Compound	Symmetry	Case	Theory	Remark	Result
(100)-oriented IrSiTe surface	P2₁/c	thickness t = 17.3 Å	revTPSS	-	electron affinity 4.60 eV
V5Pd	C2/m	(100) surface, 13.3 Å film	PBEsol	-	work function 4.00 eV
orthorhombic perovskite SmRhO₃	-	-	PBEsol	-	formation energy -2.03 eV/atom
(001)-oriented CrP₄ surface	C2/c	thickness t = 5.3 Å	vdW-DF2	-	work function 5.34 eV
CsClF6	R-3m	(11-20) surface, 8.6 Å film	HSE06	-	ionization potential 8.49 eV
(0001)-oriented MgMn₂F₆ surface	R-3	thickness t = 20.3 Å	r2SCAN	doubtful: the cell's symmetry or starting geometry may have kept it from a lower structure	surface energy 0.44 J/m2
Pt₂STe₃	-	two-dimensional structure	HSE06	-	lattice constant a 3.853 Å; lattice constant b 13.26 Å; height between the outermost atoms 3.470 Å
HfTa₅N₆	P-3m1	neutral interstitial nitrogen, supercell size: 48 atoms, reference: pure elements	HSE06	doubtful: it includes the strain energy of another functional's geometry	formation energy 3.20 eV
BaMg₆Ag₂	P4/mmm	substitutional indium impurity at the magnesium site (site 2 of 3), dopant: In, 4.17%	LDA	-	density of states within about 0.4 eV of the Fermi level 0.492 states/eV per atom
(100)-oriented UPtGe surface	Imm2	thickness t = 6.5 Å	PBEsol	-	surface energy 1.70 J/m2
K₂SnSe₃	P-1	neutral tin vacancy, 36-site supercell	DD-r2SCANH	-	calculated widest gap near the Fermi level 3.097 eV; calculated gap between filled and empty levels 3.097 eV
Hf5Pd3	P4/mmm	-	optB86b-vdW	-	density of states within about 0.4 eV of the Fermi level 0.793 states/eV per atom